Crystal & Case & Functional & Remark & Result \\
\hline
GaP(110)/AgAuF$_{4}$(110) heterojunction & - & r2SCAN+rVV10 with HSE06 band edges & - & VBM of GaP relative to AgAuF$_{4}$ 0.02 eV; CBM of GaP relative to AgAuF$_{4}$ -0.07 eV \\
P-3m1 SiTe2(10-10) on I-42m Cu2CdGeTe4(110) & - & r2SCAN+rVV10 with HSE06 band edges & this method failed a lab check: a barrier's change between two metals on one substrate & E$_{c}$ − E$_{F}$ at the interface 0.41 eV; E$_{F}$ − E$_{v}$ at the interface 0.11 eV \\
a-SiO$_{2}$/largely crystalline HfO$_{2}$ with a mixed BaO_x–PoO_x layer (50% Ba, 50% Po) & - & DFT-r2SCAN & a learned potential made the glass & added thickness 3.160 Å; E$_{form}$ per cation w.r.t. crystalline oxide -0.923 eV \\
Zn$_{0.25}$Cd$_{0.4375}$Mg$_{0.3125}$Se/AlSb$_{0.375}$As$_{0.625}$ grown on InP(110) & - & HSE06 + SOC & - & VBM of Zn0.25Cd0.4375Mg0.3125Se relative to AlSb0.375As0.625 -1.199 eV; calculated band gap E$_{g}$ of Zn$_{0.25}$Cd$_{0.4375}$Mg$_{0.3125}$Se 2.133 eV; calculated band gap E$_{g}$ of AlSb0.375As0.625 1.568 eV \\
substitutional In on the Si site at the C54-TiSi$_{2}$(010)/Si(001) interface & at a coverage of 1.35 × 10¹⁴ atoms cm⁻² & DFT-r2SCAN & the contact is strongly strained; the reference site may not be converged; an idealized interface; this method failed its lab check & ΔE$_{seg}$ (bulk Si → interface) -1.61 eV; segregation energy from bulk C54-TiSi$_{2}$ -1.45 eV; E$_{bulk}$(C54-TiSi$_{2}$) − E$_{bulk}$(Si) of the dopant -0.16 eV \\
WSSe on MoSeS & - & r2SCAN+rVV10 with HSE06 band edges & this method failed a lab check: barrier for holes & VBM of MoSeS relative to WSSe -1.039 eV \\
P63mc InN(10-10) on I-42d SiO2(110) & - & r2SCAN+rVV10 with HSE06 band edges & - & VBM of InN relative to SiO$_{2}$ 2.61 eV; CBM of InN relative to SiO$_{2}$ -4.53 eV \\
RuAl contact to Cd$_{2}$SeTe(110) & - & DFT-r2SCAN & - & interfacial energy 1.06 J m-2 \\
PtSTe on MoS2 & - & r2SCAN+rVV10 with HSE06 band edges & - & CBM of PtSTe relative to MoS$_{2}$ 0.290 eV \\
In on O-terminated diamond(111) & - & DFT-r2SCAN & - & interfacial energy -2.44 J m-2 \\
TiSi(210) (FeB type)–Ba(110) interface & - & r2SCAN+rVV10 & - & film–substrate separation 2.30 Å \\
CaTiO$_{3}$(100) (orthorhombic perovskite type)–Ru(0001) interface & - & r2SCAN+rVV10 & this method failed a lab check: a work of adhesion's change between two substrates & interfacial work of separation 1.35 J m-2; adhesion energy W$_{ad}$ (capped at twice the metal's surface energy) 1.35 J m-2; θ$_{c}$ 126 ° \\